Simulation summary

Q: What does r²SCAN give for tetragonal LaYCu2Sb4 (P4mm) (uniaxial strain ∥ [100]: -2.4%)?
A: The average volume per atom is 23.8 Å3/atom.